According to RPBE on rescaled r²SCAN geometries, N bound to the Ti vacancy in titanium diboride (TiB2) (P6/mmm) (N next to 2 B) (remark: not checked against measurements) has an interstitial N–vacancy binding energy without zero-point correction (positive = attractive) of 1.92 eV and a N–vacancy binding energy (relative to interstitial N, positive for attraction, with r2SCAN ZPE correction) of 1.96 eV.

According to r²SCAN+rVV10 on rescaled r²SCAN geometries, N trapped at a vacancy of Ru in RuTi (Pm-3m) (N next to 1 Ru and 4 Ti) (remark: not checked against measurements) has an interstitial N–vacancy binding energy without zero-point correction (positive = attractive) of 1.78 eV and a N–vacancy binding energy (relative to interstitial N, positive for attraction, with r2SCAN ZPE correction) of 1.78 eV.